[r2SCAN shifted to the HSE06 gap] cesium potassium zinc fluoride Cs₂KZn₂F₇ [I4/mmm]: refractive index extrapolated to infinite wavelength = 1.53, high-frequency dielectric constant ε∞ = 2.34, n at 589 nm = 1.54, birefringence in the long-wavelength limit = 0.001, birefringence at 589 nm = 0.001, Abbe number = 84
[r²SCAN] C₁₆H₉N₃O₂S₂ [P2₁]: r2SCAN band gap without spin-orbit coupling = 1.55 eV
[r2SCAN+U] calcium zirconium molybdenum oxide Ca₂ZrMoO₆ [P-1]: average volume per atom = 13 A^3/atom
[r2SCAN+U] chromium titanium vanadium oxide CrTiVO₆ [P4₂nm]: mean Bader atomic volume of chromium = 7.5 Å3, mean Bader atomic volume of titanium = 6.8 Å3, mean Bader atomic volume of vanadium = 6.2 Å3, mean Bader atomic volume of oxygen = 11.6 Å3
[r²SCAN] AuSr₂GeSi₂ [Fmmm]: plasma frequency = 1.81 eV, √⟨v_F²⟩ = 5.22 ×10⁵ m/s, ρ·λ = 79.1 ×10⁻¹⁶ Ω m², lowest Drude plasma frequency = 1.37 eV, maximum plasma energy ħω_p = 2.25 eV, ρ × λ (best axis) = 53.4 ×10⁻¹⁶ Ω m²
[r²SCAN] barium silver arsenide BaAg₃As₂ [C2/m]: σ_abs/V for a small spherical nanoparticle in water at λ = 400–700 nm = 12 μm²/μm³, σ_abs/V for a small spherical nanoparticle in water at λ = 700–1350 nm = 4.8 μm²/μm³
[r2SCAN+U+rVV10 shifted to the HSE06 gap] TlFeBr4 [I41/amd]: ordinary-ray index of refraction at a wavelength of 589 nm = 2.10, real part of the refractive index for E ∥ c at 589 nm = 2.19
[r²SCAN] calcium zinc arsenide CaZn₂As₂ [P-3m1]: absolute value of the nuclear quadrupole coupling constant of zinc = 2.92 MHz, highest zero-field quadrupole resonance frequency of the Zn nuclei = 0.876 MHz, Vzz(As) = -1.42 ×10²¹ V/m², As quadrupolar asymmetry parameter ηQ = 0.00, absolute value of the nuclear quadrupole coupling constant of arsenic = 10.7 MHz, highest zero-field quadrupole resonance frequency of the As nuclei = 5.34 MHz
[r²SCAN] Y2CoNiC [P4/mmm]: resistivity–mean free path product along the worst axis = 20.5 ×10⁻¹⁶ Ω m²
[r2SCAN+rVV10] PdPTe [Pbcn]: energy above the hull (EAH) = 87 meV per atom, cohesion energy = 3.83 eV atom⁻¹, density ρ = 6.61 g/cc, formation energy with SOC = -0.328 eV atom⁻¹
[r²SCAN] germanium dioxide [P6₃22]: energy separation ΔE to the next valence band = 0.00 eV
[r²SCAN] Ni₃Sb₂S₂ [I2₁3]: mean Bader atomic volume of nickel = 12.0 Å3, mean Bader atomic volume of antimony = 22.7 Å3, mean Bader atomic volume of sulfur = 19.5 Å3